Calculated properties

1. trigonal In2TeSe (P3m1, No. 156), ordered, space group P3m1, 0% unlike pairs: TM (remark: doubtful: it includes the strain energy of another functional's geometry) energy difference ΔE with respect to the P-6m2 arrangement having 33% dissimilar-atom pairs 0.084 meV per atom
2. hexagonal Ga2TeSe (P-6m2, No. 187), ordered, space group P-6m2, 0% unlike pairs: rev-vdW-DF2 energy difference ΔE with respect to the P-6m2 arrangement having 33% dissimilar-atom pairs 0.749 meV per atom